crystal & space group & system & functional & remark & result \\
\hline
α-cristobalite SiO2(101) with 4.9 Q3 silanols (single Si-OH) per nm² & - & reaction O-MoCl4* + AlEt3 → O-MoEtCl3* + AlEt2Cl (ligand swap with a co-reactant; following O-H* + MoCl5 → O-MoCl4* + HCl; the grafted Mo is bonded to one O of the surface), 1.63 nm² cell & r2SCAN+rVV10 & not checked against measurements; no saddle was found; the barrier from the intact adsorbed state is unknown & activation barrier (from the start of the path) 0.00 eV; overall barrier (largest rise from any state to a later one, desorption included) 1.35 eV \\
pair of neutral Mo and Tl atoms in vacuum & - & lowest electronic state found, relative to the separate atoms & scalar-relativistic ωB97M-V & not checked against measurements; lacks spin-orbit coupling, which matters here & interaction energy (1.1 Å apart) 182.8 eV; interaction energy (1.2 Å apart) 120.9 eV; interaction energy (1.3 Å apart) 81.43 eV; interaction energy (1.4 Å apart) 55.48 eV; interaction energy (1.5 Å apart) 37.77 eV; interaction energy (1.6 Å apart) 25.38 eV \\
Pd adsorbed on free-standing single-layer h-BN & - & - & rev-vdW-DF2 & such values missed their lab check & transition level above valence band (+1/0) -0.27 eV; transition level relative to the vacuum level (+1/0) -6.24 eV \\
Pt2Si & I4/mmm & averaged over orientations, single crystal with fully diffuse surfaces & r2SCAN + a Boltzmann size-effect model & not checked against measurements; its bulk resistivity comes from a calculation that missed its lab check & square-wire resistivity at 295 K (5 nm wide) 33.3 μΩ cm; square-wire resistivity at 295 K (10 nm wide) 19.0 μΩ cm; square-wire resistivity at 295 K (20 nm wide) 11.7 μΩ cm; square-wire resistivity at 295 K (50 nm wide) 7.14 μΩ cm \\
interstitial Rh atom in a-SiC:H with 42% H & - & mean over cells' lowest sites & HSE06 on r2SCAN geometries & not checked against measurements; the glass is a bond-switching model; charge or spin leaves the guest in some cells & transition level above valence band (+1/0) 1.37 eV; transition level above valence band (0/-1) 1.69 eV \\
reaction Ti(CH3CH(CH3)O)4(NH3)* → Ti(CH3CH(CH3)O)3(NH3)* + CH3CH(CH3)O* on N/Ti-terminated TiN(100) & - & - & RPBE//rev-vdW-DF2 & - & activation barrier from the adsorbed reactant 0.95 eV \\
near-surface diffusion of atomic S into the Rh(111) slab & - & 1.8 S atoms/nm², from its most stable site up to 2.15 Å deep to that 2.15 to 4.3 Å deep & r2SCAN+rVV10 on rescaled rev-vdW-DF2 geometries & not checked against measurements; the slab may have a lower magnetic state; a host atom moved far off its site; the saddle leads to a state with a displaced host atom & overall barrier (without zero-point energy) 2.85 eV \\
hydroxylated m-HfO2(-111) with terminal and bridging OH coverages of 2.3 and 2.3 nm⁻² & - & S atom (bonded to H and C, and to Hf of the surface; donating an H bond to O) of intact adsorbed MeSH, coverage 0.76 per nm² & PBEsol ΔSCF on r2SCAN+rVV10 geometries & not checked against measurements & core-level S 2p3/2 binding-energy shift (relative to S bonded to H and C in gaseous MeSH) -1.12 eV \\
bare Ru(0001) surface & - & C atom (in C2H6N; bonded to 3 H and N; one of 2 alike) of the adsorbed product of the step Hf(NMe2)4 → Hf(NMe2)3* + NMe2*, coverage 0.99 per nm² & PBEsol ΔSCF on r2SCAN+rVV10 geometries & its lab check passed, but had no case like this; the product may have lower forms & core-level C 1s binding energy (from the Fermi level, calibrated to one measured line) 285.20 eV \\
a 3-layer stack of MoSe2 in AbA BaB AbA stacking & - & sites lettered from the bottom, anions in capitals & HSE06 on r2SCAN+rVV10 geometries & not checked against measurements & share of the conduction band minimum on layer 2 from the bottom 50 %; share of the conduction band minimum on layer 3 from the bottom 25 % \\
substitutional N impurity at a lattice site 1.4 Å beneath the (100) surface of Mo & - & N relaxes off the site & RPBE on rescaled rev-vdW-DF2 geometries & the same calculation in rev-vdW-DF2 missed its lab check on pure metals; metastable, as a structure with a displaced host atom lies lower & substitution energy (N taken from gaseous NH3 minus 3/2 H2, Mo returned to solid Mo) 0.78 eV; segregation energy (from the like site 4.6 Å deep, negative if this site is favored) -1.97 eV \\
a free-standing (111) film of 5 cation layers cut from polar orthorhombic (Pca21) ZrO2 & - & polar axis c, with 1 × (NH2⁻ added on the positive face and H⁺ added on the negative face) per 46 Å² cell & r2SCAN+rVV10 & the same calculation in HSE06 missed its lab check; sensitive to the arrangement of H; the k-mesh can miss a band edge & ionisation energy (from the bulk band edge, polarization's positive face) 6.53 eV; ionisation energy (from the bulk band edge, polarization's negative face) 6.47 eV \\
gaseous AlH3(NH2Me) & - & - & PBE0-D3(BJ) & - & Al-H distance (centre to ligand) 1.604 Å; Al-N distance (centre to ligand) 2.045 Å; intrinsic atomic orbital charge on the central Al 0.53 e; Bader charge on the central Al 2.27 e \\
zinc blende Ga0.75Sc0.25N doped with 2.08% Lu on the cation sites & - & stress-free, one quasi-random Ga35Sc12LuN48 cell & HSE06 on r2SCAN+rVV10 geometries & this method missed its lab check & theoretical band gap (counting any defect levels) 3.58 eV \\
AlN & P63mc & periodically ordered alloy containing 1 P_N per 8 N lattice sites, wurtzite structure, neutral Al8N7P cell of symmetry P3m1, in shear on (10-10) along [-12-10], other stresses relaxed & RPBE & not checked against measurements; earlier instabilities weren't tested & ideal shear strength (first peak of the true stress) 12.4 GPa; engineering shear strain at the peak stress 17.5 %; change in the ideal shear strength from the pure host's -31.1 % \\
amorphous Al2O3 with 7.2 OH per nm² & - & tetrakis(dimethylamido)molybdenum adsorbed on a full inhibitor layer of (dimethylamino)trimethylsilane (bound by SiMe3(NMe2) + H* → SiC3H9* + C2H7N; 2.7 per nm²), 1.11 nm² cell, gas at 10 Pa & transition-state theory on optB88-vdW//r2SCAN+rVV10 & not checked against measurements; one patch of a glass that a learned potential made; the slab has a lower form; with estimated vibrations & log10 of the equilibrium fractional coverage by the intact molecule, ignoring reactions (250 °C) -6.5 \\